Computed values

We ran DFT-HSE06 on the neutral palladium vacancy in orthorhombic PdSi2Zr2 (Immm) (cell size N_atoms = 35) and found that its density of states within about 0.4 eV of the Fermi energy is 0.488 states/eV per atom.
When neutral barium on the calcium site in cubic ordered Ba0.5Sr0.25Ca0.25 (F-43m) (cell size N_atoms = 32) is calculated with DFT-HSE06, the density of states within about 0.4 eV of the Fermi energy is 1.206 states/eV per atom.